Computed values

We ran r2SCAN on HSE06 geometries on N on O's site next to N on O's site in InGaZnO4 [P2/m] (Ga and Zn ordered in rows, charge +2, spin 1, on the O site with 2 Ga and 2 Zn at a mean 1.99 Å and the O site with 3 In and 1 Zn at a mean 2.12 Å, about C1 symmetry, nucleus: In with 5 O at 2.08 to 2.31 Å and 1 N at 2.22 Å, 2.22 Å from the atom with the most spin) (remark: the ground state is unsure; the isotropic part lacks core polarization) and found that its isotropic part of the ¹¹⁵In hyperfine interaction is 233 MHz and its anisotropic ¹¹⁵In hyperfine interaction constant b (A∥ = a + 2b) is 13.1 MHz.
We ran r2SCAN on HSE06 geometries on N on O's site next to Zn on In's site in bixbyite In2O3 [Ia-3] (charge -1, spin 1/2, on the In site with 6 O at a mean 2.19 Å, about C1 symmetry, nucleus: In with 1 N at 2.16 Å and 5 O at 2.18 to 2.24 Å, 2.16 Å from the atom with the most spin) (remark: the isotropic part lacks core polarization) and found that its isotropic part of the ¹¹⁵In hyperfine interaction is -202 MHz and its anisotropic ¹¹⁵In hyperfine interaction constant b (A∥ = a + 2b) is -3.63 MHz.
We ran DD-PBE0 on HSE06 geometries on a Na atom occupying an In lattice site (NaIn) in indium phosphide (charge -1, spin 1/2, about C3v symmetry, nucleus: In with 4 P at 2.50 to 2.58 Å, 5.17 Å from the atom with the most spin, mean of 6 alike) (remark: the isotropic part lacks core polarization) and found that its isotropic part of the ¹¹⁵In hyperfine interaction is -7.43 MHz and its anisotropic ¹¹⁵In hyperfine interaction constant b (A∥ = a + 2b) is -0.22 MHz.